Computed values

Compound, Space group, System, Functional, Remark, Maximum zone-center phonon frequency (no LO-TO splitting) [cm⁻¹]
Cd1 Mg2 O6 Zn3, No. 156, "under biaxial strain of +1.6% in the (10-10) plane, other dimensions fixed", DFT-PBEsol, without LO-TO splitting, 584
Cu1 Lu1 Se2, No. 156, -, PET-MAD-S 1.6 (machine-learned potential), without LO-TO splitting, 231
Al2 As1 Ga2 P1 Sb2, No. 5, -, PET-OMAD-S (machine-learned potential), without LO-TO splitting, 396
Li2 Nb2 S1 Se3, No. 156, "under uniaxial strain of +3% in the [11-20] direction, other dimensions fixed", DFT-PBEsol, without LO-TO splitting, 404